Computed values

According to PET-OMat-S (machine-learned potential), the Na2TlPS4 (100) surface in I-42m (10.6 Å thick layer) has a surface energy σ of 0.23 J m-2.
At the r2SCAN level, the In3Ga2P3Sb2 (010) surface in Cm (6.3 Å thick layer) shows a surface energy σ of 0.61 J m-2.
According to PET-MAD-S 1.6 (machine-learned potential), Y6Ga6SeS2 in C2/m has a cell volume per atom of 21.6 A^3/atom.
According to LDA, SnZrBr6 in C2/m (remark: doubtful) has an electron effective mass m* of 0.98 m_0.